{"formula": "tetragonal Cd4Mg4S4Te3Se", "sg": "I4/mmm", "xc": "PET-MAD-S 1.6 (machine-learned potential)", "remark": "doubtful: the cell and its end members may not have kept one structure", "ΔE_mix vs. P4/mmm MgCdSSe and P4/mmm MgCdSTe [meV/atom]": 7.108}